Simulation summary

Crystal; Symmetry; Case; Method; Result
C2N2; Pbca, No. 61; -; r2SCAN+rVV10; average volume per atom 16 A^3/atom
Sc2TeS2(01-12); P-3m1, No. 164; -; r2SCAN+rVV10; surface formation energy 0.6 J m-2
SnBeSb2; I-42d, No. 122; -; Boltzmann equation in r2SCAN+rVV10; "max-to-min anisotropy ratio of the phonon thermal conductivity at 300 K from r²SCAN BTE calculations 1.14; lattice contribution to the thermal conductivity along the least conducting axis at 300 K, calculated by solving the BTE with the r²SCAN functional 18.41 W/mK; average frequency-normalised phonon broadening at 300 K from r2SCAN including dispersion interactions 0.4 %; directionally averaged lattice thermal conductivity κ_L at 300 K from the r2SCAN phonon BTE 20.17 W/mK"
In3MgBa2; Cm, No. 8; -; r2SCAN+rVV10; magnetic moment per atom 0.0 μB/atom
YZr3N4; R-3m; spin-orbit: if heavy; anisotropic Eliashberg theory in r2SCAN; anisotropic Eliashberg T_c (r2SCAN, with any spin-orbit correction) 9.3 K
Ti3Y2O9; Pnma, No. 62; -; hybrid DFT (HSE06); computed electronic band gap 3.9 eV
Al2Ni4Ti3(10-10); P-3m1, No. 164; spin polarisation off; DFT (r2SCAN); WF 4.0 eV
MgMnTiO4; Imma; -; DFT (r2SCAN); "maximum on-site magnetic moment 4.02 μB; saturation magnetization 0.00 T; energy gain of the FM state over the most stable alternative spin configuration -52 meV per magnetic atom"